With HSE06, we obtain for Ba2ZrMnO6 (Fm-3m) (remark: not the ground state) a calculated band gap of 3.06 eV. Calculations on Pd6Te3Se (R3) with r2SCAN yield a calculated density of 8.761 g/cm^3, an average distance from each atom to its closest neighbor of 2.611 Å, an a-axis length of 6.722 Å, a unit-cell edge length c of 15.99 Å, a mean interatomic distance between tellurium and its 6 nearest neighbouring atoms of 2.674 Å and a mean interatomic distance between selenium and its 6 nearest neighbouring atoms of 2.591 Å.